Simulation summary

InBiRb2S4 (P2/c); r2SCAN+rVV10; magnetic moment: 0.00 Bohr magnetons per atom
Cd2Zr5B8 (P-3m1); r²SCAN; weighted surface energy γ̄ (Wulff shape): 1.68 J/m2; largest {hkl} Wulff area fraction: 54 %; Wulff shape flatness: 2.5; degree of elongation of the equilibrium particle shape: 1; ECS sphericity: 0.79; 5 nm particle formation energy: -0.668 eV per atom
wurtzite BP (P63mc), interstitial H; r2SCAN, against HSE06's band edges; donor CTL below the CB minimum: 0.97 eV; acceptor level above the VBM: 0.78 eV; deepest defect level measured from the nearest band edge: 0.78 eV; E_f(H_i⁺, EF = E_VBM): 2.76 eV
BiRaCsTeO6 (P42/mmc); an optimally tuned hybrid (PBE-based, with a spin-orbit correction); calculated difference between the minimum direct gap and the fundamental gap with the optimally tuned hybrid functional: 0.78 eV
ZnIrZr (100) surface (Cmcm); DFT-LDA; surface energy per unit area: 1.70 J/m2
Mo2CuO6 (P-1); r2SCAN+U (remark: the magnetic order is undecided); maximum local magnetic moment: 0.08 μ_B; magnetization: 0.03 T; modulus of the electron spin polarization P(EF): 14 %; min(E_non-FM) − EFM: 1.7 meV per magnetic atom
AuPt15Ni16Ge7Si24B (P1); r²SCAN; ΔEf: -0.49 eV per atom
SnBa2Li (001) surface (Pnma); PET-MAD; adsorption energy of intact N2 from a machine-learned potential, with geometries optimized by the same potential: -1.33 eV
In2Pd2Ni4N (100) surface (P4/mmm), without spin polarization; r²SCAN; surface energy per unit area: 1.42 J/m2
ZnBiCl4 (P4/nnc); HSE; calculated smallest direct gap: 3.77 eV; calculated energy gap including spin-orbit interaction: 2.75 eV
Cu2O (Ima2); r2SCAN+U+rVV10; ΔEf: -0.55 eV per atom; vs measured: Cu2O (cuprite, Pn-3m): formation enthalpy -170 kJ/mol
ThYAsO2 (C2/m); HSE; calculated electronic band gap: 1.48 eV
Ga2Hf6Lu4N5 (C2/m); GGA-PBEsol; mass per unit volume: 12.33 g cm⁻³; energy above the convex hull of competing phases: 28 meV atom⁻¹; DOS at EF: 0.40 per eV per atom
IrGa5Si3O15 (P-1); HSE; minimum vertical separation between the two lowest conduction bands near the CBM (HSE06, up to 5 eV): 0.97 eV
Cs2RbLuH6 (I4/m); r²SCAN; shear modulus of elasticity: 10 GPa; elastic modulus: 26 GPa
BaSrC3 (P21/m); r²SCAN; magnetic moment: 0.00 Bohr magnetons per atom